DFT results

Q: What does PBEsol give for a (001) thin film of SrMg6La5 (about 8 Å thick ({110} on the underlying cubic axes), with Nd for the outermost La)?
A: The degree of spin polarisation around E_F is 61.18 % and the maximum spin magnetic moment on a single atom is 3.753 Bohr magnetons.

Q: What does BEEF-vdW give for a V_In⁰ center (next to 4 As) in InAlAsSb (Cm) (32-atom cell, from the pure elements) (remark: doubtful: it includes the strain energy of another functional's geometry)?
A: The defect formation enthalpy ΔH_f is 2.62 eV.

Q: What does r2SCAN give for the (001) surface of Ag4Al3 (I4/mmm) (13.9 Å film)?
A: The mean nearest-neighbor separation is 2.820 Å, the separation of the film's two opposite outermost atomic planes is 12.19 Å and the minimum nearest-neighbour distance is 2.788 Å.

Task: estimate the r2SCAN result for La4FeOsRh2Si8 (Cm).
Answer: D(E) averaged from about 0.4 eV below to about 0.4 eV above E_F 0.390 states/eV per atom and mixing energy relative to La2FeRhSi4 and La2OsRhSi4 in the Amm2 structure -1.064 meV per atom